[r2SCAN] (110) L21 Pt2ScSn surface, Pt2ScSn-terminated, with Pt2ScSn beneath: E_surf = 1.00 J m⁻²
[r2SCAN] (130) N6WZr3 surface (Cmc21, No. 36), N-terminated, with Zr and N beneath, from the bulk band edges: ionization potential = 5.14 eV
[HSE06] (001) chalcostibite CuS2Sb surface (Pnma, No. 62), CuS-terminated, with S beneath, from the bulk band edges: electron affinity (EA) = 4.12 eV; vs experiment: CuS2Sb (Pnma): electron affinity 3.43 eV (XPS)
[r2SCAN with HSE06 band edges] Mg3O4Zn (P4/mmm, No. 123), oxygen self-interstitial (O_i) (remark: further charges may be stable): emission linewidth at room temperature for hole capture by the -2 charge state = 0.74 eV
[r2SCAN] (010) Ag2BaCuO8V2 surface (P-1, No. 2), O-terminated, with O, Ag and AgVO beneath, from the bulk band edges: ionization potential = 6.56 eV
[r2SCAN] YScO3 (R-3), (10-11) surface, ending in O over Sc: change in distance of the outermost O atoms from the slab midplane on relaxation = -0.82 angstrom
[r2SCAN with HSE06 band edges] ZnAl2S4 (Fd-3m), interstitial H, in the growth that favours it most: defect formation energy ΔHD,q (q = +1, EF = EV) = 0.18 eV, defect formation energy ΔHD,q (q = -1, EF = EV) = 4.81 eV
[HSE06] (102) O3SZn4 surface (I-42m, No. 121), Zn-terminated, with Zn2O3S beneath, from the bulk band edges: ionization potential = 6.90 eV